First-principles data

Crystal & Symmetry & Case & Functional & Remark & V/N [Å³/atom] \\
\hline
BeMn3Se4 & R3m, rhombohedral & - & hybrid DFT (HSE06) & not the ground state & 24 \\
Rb2ThAu2S4 & C2/m, monoclinic & - & DFT (r2SCAN) & - & 27 \\
NaLi3B2F10 & C2/m, monoclinic & +0.5% biaxial strain in the (001) plane & DFT (r2SCAN) & - & 11 \\
CdAl3N & Pm-3m & - & hybrid DFT (HSE06) & - & 14 \\